crystal, case, method, result
"α-cristobalite SiO2(101), θ(F) = 4.9 nm⁻²", "ligand transfer F* + AlCl(CH3)2 → Cl* + AlF(CH3)2, which hands Cl to a top Si atom (originally bonded to 3 O and 1 F), simulation cell with a 1.63 nm² cross-section parallel to the surface", r2SCAN+rVV10, Cl-Si distance of the newly formed bond in the product 2.01 Å
Si(001) 2×1 surface without co-adsorbates, "reaction BCl* → B* + Cl* (decomposition of an adsorbed fragment; the group's Cl moves to a surface Si atom that is two bonds from its site) bridging the two atoms of one dimer (Si and Si), cell cross-section 2.36 nm² parallel to the surface", r2SCAN+rVV10, bond distance of the new Cl-Si bond in the product state 2.09 Å